Compound, Symmetry, Case, Functional, Remark, "Local magnetic moment on the Re atom in charge state +2, within its PAW sphere [μB]", "Local magnetic moment on the Re atom in charge state +1, within its PAW sphere [μB]", "Local magnetic moment on the Re atom in charge state 0, within its PAW sphere [μB]", "Local magnetic moment on the Re atom in charge state -1, within its PAW sphere [μB]"
HfZrO4, "P-1, no. 2", "Re at the Hf position (Re_{Hf}), alloy with an ordered atomic arrangement", r2SCAN meta-GGA, the spin is unsure, 0.81, 1.61, 2.48, 1.75